Calculated properties

crystal  symmetry  method  remark  result
ordered AlP0.2As0.4Sb0.4  I-4m2  DFT-PBEsol  -  lowest optical-branch frequency at the BZ center (negative for an imaginary mode) 54.22 cm-1
Na2TlPO4  I-42m  SevenNet-l3i5 (machine-learned potential)  -  lowest optical-branch frequency at the BZ center (negative for an imaginary mode) 43.68 cm-1
ordered ReS0.5Te0.75Se0.75  Pm  rVV10  -  lowest optical-branch frequency at the BZ center (negative for an imaginary mode) 16.65 cm-1
FeCo2Ga  P4/mmm  DFT-PBEsol  -  lowest optical-branch frequency at the BZ center (negative for an imaginary mode) 126.8 cm-1
Nb2MnAu9  P4/mmm  DFT-PBEsol  -  lowest optical-branch frequency at the BZ center (negative for an imaginary mode) 24.07 cm-1
NiAu2Sn4  R-3m  DFT-PBEsol  -  lowest optical-branch frequency at the BZ center (negative for an imaginary mode) 37.75 cm-1
HRhS2  Pmn21  PET-MAD-S 1.6+D3(BJ) (machine-learned potential)  -  lowest optical-branch frequency at the BZ center (negative for an imaginary mode) 103.9 cm-1
Ta7Ge  Pm-3  PET-OMat-S (machine-learned potential)  -  lowest optical-branch frequency at the BZ center (negative for an imaginary mode) 80.00 cm-1
C2H10N2OSe3W  P21/c  rVV10  -  lowest optical-branch frequency at the BZ center (negative for an imaginary mode) 30.62 cm-1
Mo15Sn2Se19  R-3c  DFT-r2SCAN  -  lowest optical-branch frequency at the BZ center (negative for an imaginary mode) -42.57 cm-1
Ni7CuIn4  P-6m2  MACE-MPA-0 (machine-learned potential)  -  lowest optical-branch frequency at the BZ center (negative for an imaginary mode) -55.93 cm-1
RbLiGeF6  P312  DFT-PBEsol  -  lowest optical-branch frequency at the BZ center (negative for an imaginary mode) 66.60 cm-1; average electronic part of the relative permittivity 1.938; directionally averaged long-wavelength refractive index 1.392; double refraction (ne − no) -0.005
Cd2Ge3O8  C2/m  DFT-PBEsol  -  lowest optical-branch frequency at the BZ center (negative for an imaginary mode) 120.5 cm-1; average electronic part of the relative permittivity 4.242; directionally averaged long-wavelength refractive index 2.060
Ba3SrRh2O8  P-3m1  MACE-MPA-0 (machine-learned potential)  -  lowest optical-branch frequency at the BZ center (negative for an imaginary mode) -135.3 cm-1
ZrAu7  Fm-3m  PET-OMat-S (machine-learned potential)  -  lowest optical-branch frequency at the BZ center (negative for an imaginary mode) 48.07 cm-1
BaCa2Pb  Cmcm  MACE-MPA-0 (machine-learned potential)  doubtful: it relaxed to a cell whose proportions differ from the given one's by over 8%  lowest optical-branch frequency at the BZ center (negative for an imaginary mode) 37.29 cm-1